With r2SCAN, we obtain for CrFe5Ni (R3m) (remark: doubtful) a total magnetic moment per atom of 1.85 μ_B/atom.